Computed values

According to LC-ωPBE-D3(BJ)/SMD//B3LYP-D4 with no outer waters, the aqueous conversion of [Zr(H3SiO4)(OH)4(H2O)]⁻ (distorted octahedral, singlet, ligand bound by 1 O, protonated at O ×3) to [Zr(H3SiO4)(OH)4]⁻ (trigonal bipyramidal, singlet, ligand bound by 1 O, protonated at O ×3) (balanced by liquid water; ligand, in any protonation state: silicate) (remark: not checked against measurements) has a standard ΔG at 25 °C of 0.4 kJ/mol.
According to transition-state theory on CCSD(T)//PBE0-D3(BJ), the gas-phase reaction Zr(vinyl)Cl3 → ZrHCl3 + C2H2 (remark: not checked against measurements; the saddle lies below the separated products) has a log10 of the HPL rate constant k∞ in s⁻¹ at 200 °C of -5.5, a log10 of the HPL rate constant k∞ in s⁻¹ at 300 °C of -2.2 and a log10 of the HPL rate constant k∞ in s⁻¹ at 400 °C of 0.1.
At the DD-RSH-CAM level, B_Li in LiNbO3-type lithium tantalate (remark: a charge may not be stable) shows an emission linewidth at room temperature for hole capture by the +1 charge state of 0.70 eV.
At the r2SCAN+rVV10 level, a suspended 2-cation-layer-thick TiO2 membrane cut parallel to the (101) plane of anatase (I41/amd) (bare surfaces) (remark: not checked against measurements; these methods wrongly put other TiO2 phases below rutile) shows an E − E_bulk(rutile, P42/mnm) of 462.1 meV per cation and an E_bulk(parent crystal) − E_bulk(rutile, P42/mnm) of -4.3 meV per cation.
At the rev-vdW-DF2 level, CH3CHCH2(a) → CH3CCH2(a) + H(a) on the Si-terminated (112) face of the tetragonal polymorph of WSi2 shows a carbon-hydrogen distance in the activated complex (bond being broken) of 1.82 angstrom, a modulus of the imaginary harmonic frequency of the transition structure on a rigid slab of 598 cm^-1, a net Bader charge of the adsorbate at the transition state of -1.61 e and a ZPE difference between transition state and initial state of -0.18 eV.
At the r2SCAN-D4//ωB97X-D3(BJ) level, the gas-phase ion-pair formation e⁻ + RhMeCl2 → RhCl2⁻ + CH3⁺ + e⁻ (remark: not checked against measurements; a ground state's spin is unsure) shows a thermochemical threshold at 0 K of 9.08 eV.
According to transition-state theory on rev-vdW-DF2//r2SCAN+rVV10, tetrakis(dimethylamido)hafnium adsorbed on a full inhibitor layer of chlorotrimethylsilane (bound by SiMe3Cl + H* → SiC3H9* + HCl; 2.5 per nm²), less one molecule per cell, on amorphous HfO2 with 6.7 OH/nm² (1.19 nm² surface unit cell, gas-phase pressure of 10 Pa) (remark: not checked against measurements; one patch of a glass that a learned potential made; with estimated vibrations) has a lg θeq for molecular adsorption at 250 °C, with no reactions considered of -7.3.
At the optB86b-vdW level, a parallel heterobilayer of PtSe2 on ZrS2 with AbC BcA stacking (atomic planes listed from the bottom, A/B/C for anions, layers strained to share one in-plane unit cell) (remark: not checked against measurements) shows a VBM energy with the top-side vacuum level set to zero of -5.756 eV and an EC − E_vac,top of -5.326 eV.
According to r2SCAN+rVV10, the reaction Si-H + H2 → Si-H + H2 of one molecule with one Si-H bond in hydrogenated amorphous silicon, with 10% H (modelled as H12Si108) (at one 1.5 Å bond picked as typical, with the attacked Si bonded to H at 1.50, Si at 2.33, Si at 2.35 and Si at 2.48 Å, and the leaving H to 1 Si, at the transition state) (remark: a learned potential made the glass; other bonds change too) has a wavenumber of the imaginary mode with the remaining glass immobilised of 1421 cm^-1, a distance between the attacked Si and the leaving H of 1.74 angstrom, a Si–H attack distance (target atom to the attacking atom of the molecule) of 1.77 angstrom, a H(attacking)–H(transferred) distance of 1.21 angstrom and a H(leaving)–H(transferred) distance of 0.95 angstrom.
At the a mean-field microkinetic model on r2SCAN+rVV10//rev-vdW-DF2 (worse than guessing on published processes) level, TiSi2 growth on the Si-terminated (111) surface of C54-phase TiSi2 by thermal ALD (Ti(C6H6)2 first, Si3H8 second) (doses: 10 Pa for 2 s then 100 Pa for 10 s, with 5 s purges) (remark: this model missed its lab check; the model has no sink for the precursor's carbon, so any that stays limits growth; saturation is unsure, as dense layers rebuild the surface; no growth of TiSi2, with solid SiC favoured; that may be false, as this functional puts deposition too far uphill; not yet steady) shows a net per-cycle Si growth at 200 °C of 0.023 atoms/nm² and a net per-cycle Ti growth at 200 °C of 0.012 atoms/nm².
At the rev-vdW-DF2//r2SCAN+rVV10 level, the reaction Sn* + F* + SiCl4(g) → SnCl* + SiFCl3(g) at a top Sn atom (originally bonded to 5 O and 1 F) on fluorinated rutile SnO2(110), with 9.3 F per nm² (1.29 nm² cell) (remark: not checked against measurements; sensitive to the slab's thickness) shows a ΔE_rxn for the ligand-uptake step of -0.73 eV.
At the r2SCAN + SOC + Boltzmann transport with a constant mean free path level, A15 Nb3Te (relaxed using the r2SCAN functional) (remark: not checked against measurements) shows a transverse Lorentz-force magnetoresistance Δρ/ρ (mean over three axes, B × MFP = 100 T nm) of 1.5 %, a transverse Lorentz-force magnetoresistance Δρ/ρ (mean over three axes, B × MFP = 1000 T nm) of 35 %, an orbital contribution to the longitudinal magnetoresistance at Bλ = 100 T nm, averaged over x, y and z of 0.27 % and an orbital contribution to the longitudinal magnetoresistance at Bλ = 1000 T nm, averaged over x, y and z of 4.4 %.
At the r2SCAN+rVV10 level, one N2 molecule in amorphous-phase SiO2 (most stable site in a single supercell, center 3.22 Å from the nearest unperturbed host atom, shortest guest–host distance d(N–O) = 3.15 Å, static) (remark: a learned potential made the glass) shows a highest harmonic frequency of the guest (host atoms fixed) of 2490 cm^-1, a 2nd highest harmonic vibrational wavenumber of the guest in the rigid glass of 100 cm^-1, a rigid-host harmonic frequency ω of guest mode 3 (in descending order of frequency) of 80 cm^-1, a guest harm. vib. freq. (4th highest, glass fixed) of 80 cm^-1 and a guest harm. vib. freq. (5th highest, glass fixed) of 60 cm^-1.
According to ωB97M-V//ωB97X-D3(BJ), the dissociative attachment process e + CFClBrI → Cl + CFBrI⁻ in the gas phase (remark: not checked against measurements) has a thermochemical threshold at 0 K of 0.79 eV.
At the hybrid DFT (HSE06) level, an O atom (bonded to 3 Si at 1.76 to 1.79 Å; 2.5 Å from the defect's centre; 2.3 Å into the Si from the interface) at interstitial H (charge +1; 0.9 Å into the Si from the interface) in a stack of Si4O5N2 on Si(001) (remark: one small model of the interface) shows an O IAO charge (ground state) of -0.81 e.
According to optB88-vdW//rev-vdW-DF2, cyclo[C(CC)CHCHCCHCH]* + * → cyclo[C(CC)CCHCCHCH]* + H* over Ru(10-11) (remark: not checked against measurements) has a reaction energy at infinite separation of the adsorbed species of 0.17 eV.
According to HSE06 (partly with r2SCAN force constants) + T-matrix and Boltzmann transport, H_O in monoclinic zirconium dioxide (space group P2_1/c, No. 14) (O_3c site, defect charge +1, N_def = 1×10²⁰ cm⁻³, scattering by carriers omitted, directional average) (remark: the same calculation in r2SCAN missed its lab check on dopants that give free carriers; the host's anharmonic force constants fit less well than usual) has a lattice thermal conductivity at room temperature with defect scattering from the mass difference only of 11.0 W/m·K.
At the transition-state theory on r2SCAN+rVV10 level, the reaction SiH3(NiPr2) → SiH3* + NiPr2* (SiH3(NiPr2) = (diisopropylamino)silane) at a full inhibitor layer of butanethiol (bound by BuSH → C4H9S* + ½ H2; 5.9 per nm²), less one molecule per cell, on bare Mo(110) (1.54 nm² cell, gas at 10 Pa) (remark: not checked against measurements; from a constrained structure, not a true saddle; the inhibitors move aside, over an unknown barrier; with estimated vibrations) shows a log10 of the attempt frequency for reaction from the adsorbed state in s⁻¹ at 250 °C of 12.0 and a log10 of the forward rate constant from the adsorbed state (s⁻¹) at 250 °C of -13.0.
According to DFT (r2SCAN), an O atom (bonded to 2 In and 2 Zn; 2.74 Å from the defect) at interstitial H (charge -1; as a hydroxyl; nearest metals Zn at 2.3 Å, Zn at 2.4 Å, In at 2.7 Å, In at 2.7 Å and In at 3.1 Å) in amorphous In-Ga-Zn oxide (In:Ga:Zn = 5:1:6) (remark: not checked against measurements; a learned potential made the glass; metals trap two of the electrons, and in HSE06 such forms are almost never as stable as charge +1; includes a lasting rearrangement of the glass; without the cell's charged background, about 0.2 eV higher per unit of positive charge; with the core hole its sign may differ) has an O 1s binding energy shift in the initial-state approximation, relative to the O mean in the pristine film of 0.23 eV and an initial-state oxygen 1s core-electron binding energy minus that of the same atom without the defect of 0.12 eV.
According to optB88-vdW//r2SCAN+rVV10, the reaction [C5H4N]* + Mo(CO)6 → [C5H4N]Mo(CO)5* + CO at a full inhibitor layer of pyridine (bound by pyridine → C5H4N* + ½ H2; 4.7 per nm²) on bare W(110) (1.48 nm² cell) (remark: not checked against measurements) has a reaction energy from the separated reactants to the adsorbed products of 1.82 eV and a reaction energy from the separated reactants to the separated products of 1.98 eV.
At the rev-vdW-DF2 level, the band of the Ge-Si stretch of SiH2 bonded to C and Ge (one mode per cell) at the reacting site after the step SiH3CH3(g) → SiH2CH3* + H* (at neighbouring atoms of two dimers in one row (bare Si and bare Ge)) on clean (2 × 1) Si(001) surface (lateral cell size 2.4 nm²) (remark: not checked against measurements; the product may have lower forms) shows an infrared intensity per cell for polarization perpendicular to the surface of 0.2 km/mol.
At the LAK on r2SCAN geometries level, an In atom (bonded to 5 O; 3.21 Å from the defect) at an O vacancy holding one H (charge +1; as H on metal; the missing O was bonded to 2 In and 1 Ga; nearest metals In at 2.0 Å, Ga at 2.0 Å, In at 2.1 Å, Ga at 3.0 Å and In at 3.5 Å) in a-InGaZnO4 (low density, 5.24 g/cc) (remark: such values missed their lab check, which had only other elements; a learned potential made the glass) shows a C_Q(¹¹⁵In) of 219 MHz.
According to PBE0-D3(BJ)//ωB97X-D3(BJ), the pre-reactive complex for the oxidative addition reaction CuCl + CH3CH2I → Cu(C2H5)ClI in the gas phase (multiplicity = 1) (remark: not checked against measurements) has a ΔH(298 K) relative to separated reactants of -122.7 kJ/mol.
At the r2SCAN-D4//ωB97X-D3(BJ) level, the gas-phase dissociative ionization e⁻ + LaCl3(C2H4) → LaCl2(C2H4) + Cl⁺ + 2 e⁻ (remark: not checked against measurements) shows a thermochemical threshold at 0 K of 17.64 eV.
At the r2SCAN+rVV10 level, the removal of one surface atom as Ru(g) on N-covered RuAl(110) at a coverage of 16.0 N atoms/nm², starting from the clean surface (lateral cell area of 1.00 nm²) (remark: not checked against measurements; a rebuilt layer, which a real surface needn't reach; an upper bound; r2SCAN+rVV10's magnetism here may be an artefact) shows an E_rem, lowest value among the sites found, any ligands sourced from the surface of 7.16 eV.
At the PBEsol on r2SCAN+rVV10 geometries level, the Mo/o-Hf0.5Zr0.5O2/Mo stack in short circuit ((001)-oriented Pca2_1 film, (110)-oriented metal) (8 cation planes thick, ordered alloy, bcc Mo strained to fit the film, abrupt single-domain model, polarization counted from cubic fluorite, with 1/2 O removed for each outermost cation at its top interface, at the top electrode) (remark: the same calculation in r2SCAN+rVV10 missed its lab check; includes any change in the interface's bonding) shows a Φn(P away from electrode) − Φn(P toward electrode) of 0.46 eV.
At the vdW-DF2 level, SiMe3(NMe2) adsorbed on bare TiN(111), ending in Ti (molecular adsorption, coverage 1.08 nm⁻²) (remark: the same calculation in r2SCAN+rVV10 missed its lab check; at best metastable, as a reacted form is lower in r2SCAN+rVV10) shows an adsorption energy (negative if bound) of -0.52 eV.
At the r2SCAN with semicore states level, an O atom (bonded to 4 Zn at 1.92 to 2.03 Å) in a-InGaZnO (In:Ga:Zn = 1:1:4) (defect-free, melt-quenched sample 2) (remark: such values missed their lab check; a learned potential made the glass) shows an oxygen-17 quadrupolar coupling C_Q of 1.86 MHz.
At the PBE0-D3(BJ)/SMD//B3LYP-D4 with 12 explicit outer waters level, the aqueous equilibrium [Ga(H2O)6]³⁺ + C4H4O4²⁻ ⇌ [Ga(C4H4O4)(H2O)5]⁺ + H2O (ligand, in any protonation state: succinate) (remark: the same calculation in ωB97M-V/SMD missed its lab check; the method's mean absolute error on like measurements is 2.2 log units) shows a log10 of the association constant at 25 °C of 9.0.
At the transition-state theory on r2SCAN+rVV10 level, the reaction O-H* + MoO2Cl2 → O-MoO2Cl* + HCl at a full inhibitor layer of 1,2,4-triazole (bound by triazole + OH* → C2H2N3* + H2O; 2.7 per nm²) on amorphous Al2O3 with 7.2 OH per nm² (1.11 nm² cell, gas at 10 Pa) (remark: not checked against measurements; from a constrained structure, not a true saddle; one patch of a glass that a learned potential made; the slab has a lower form; with estimated vibrations) shows a log₁₀ of the net reaction rate per surface site (s⁻¹) at 250 °C, side reactions ignored of 2.5, a log₁₀ of the net reaction rate per surface site (s⁻¹) at 400 °C, side reactions ignored of 1.9 and a log₁₀ of the net reaction rate per surface site (s⁻¹) at 550 °C, side reactions ignored of 1.5.
According to DFT (PBEsol), GeNiPt2 (space group Fmmm, No. 69) (structure optimized with r2SCAN, axes chosen so that c > b > a) has an average Fermi velocity of 2.73 ×10⁵ m/s.
According to hybrid DFT (HSE06), W_Si in 4H-silicon carbide (4H polytype, charge 0, spin 1, on the quasi-cubic site of Si, about C3v symmetry, nucleus: W with 4 C at 2.02 to 2.07 Å, part of the defect and with the most spin) (remark: transition-metal guests' couplings missed their lab check; much of the isotropic part may be the PAW potential's error; the PAW potential made test molecules' isotropic parts too large; the orbital term is left out, and may be large; the isotropic part lacks core polarization; in a test radical the isotropic part was over 25% off the all-electron value) has a smallest-magnitude principal value of A(¹⁸³W) of -82.8 MHz, an intermediate-magnitude principal value of A(¹⁸³W) of -96.3 MHz and an A(¹⁸³W) principal value (largest in magnitude) of -96.3 MHz.